IrSeI (Pnma, orthorhombic) by rev-vdW-DF2 -> ΔH_f -0.04 eV per atom
CsCu4S4I (Cmmm, orthorhombic) by r2SCAN -> mean atomic volume 23.6 A^3/atom
Ru2FeGa (Fm-3m) by r2SCAN -> largest atom-resolved magnetic moment 3.10 Bohr magnetons, magnetization 0.00 T, magnitude of the spin polarisation of the Fermi-level density of states 0.0 %, FM stabilisation energy against the most favourable competing order -43.6 meV per magnetic atom
Fe3NiSi4 (R3) by r2SCAN -> volumetric mass density 6.50 g/cc, ΔE vs. competing phases -10 meV per atom, E_coh 5.01 eV per atom, N(E_F) 0.18 per eV per atom
BeSiO3 (Aem2, orthorhombic) by r2SCAN, quasi-harmonic to first order -> r²SCAN orientation-averaged coefficient of linear thermal expansion at room temperature 3.3 ×10⁻⁶ K⁻¹, mean α_L (r²SCAN, 300–1000 K) 5.7 ×10⁻⁶ K⁻¹, thermodynamic Gruneisen parameter γ_th at room temperature from the r2SCAN meta-GGA 0.39, r2SCAN lattice thermal expansion coefficient (1/a)(da/dT) at room temperature 3.5 ×10⁻⁶ K⁻¹, axial thermal expansivity along b at room temperature from r²SCAN 0.2 ×10⁻⁶ K⁻¹, α_c (300 K, r²SCAN) 6.3 ×10⁻⁶ K⁻¹
Ni3Fe2GeO8 (R-3m, rhombohedral) by r2SCAN+U -> largest atom-resolved magnetic moment 3.70 Bohr magnetons, magnetization 0.33 T, FM stabilisation energy against the most favourable competing order -133 meV per magnetic atom
AsF5 (I4/m, tetragonal) by HSE06 -> computed E_gap 6.72 eV
orthorhombic CrB by r2SCAN -> modulus of rigidity 234 GPa, tensile modulus 545 GPa
W3Os4B3 (P63mc) by r2SCAN -> ΔH_f -0.14 eV per atom
Mn4O3Se (P-4m2, tetragonal) by r2SCAN+rVV10 -> net magnetization 0.00 Bohr magnetons per atom
OsOF3 (P4_2/mnm, tetragonal) by r2SCAN+rVV10 -> computed E_gap 0.95 eV
Na7Li (Fm-3m, cubic) by r2SCAN -> volumetric mass density 0.98 g/cc, ΔE vs. competing phases 17 meV per atom, E_coh 1.12 eV per atom, N(E_F) 0.46 per eV per atom